Simulation summary

Within r2SCAN, In4GaAlP6 in Cm is found to have a volume of 23.8 Å³/atom.

Sb6CrP2O16 in C2 was studied in PBE+U, where its volume equals 14.2 Å³/atom.

Within HSE06, Ir7RhNi2 in P3m1 is found to have a volume of 13.4 Å³/atom.

PtNi3Ge2Si2 in Pm was studied in MACE-MPA-0 (machine-learned potential), where its volume equals 13.7 Å³/atom.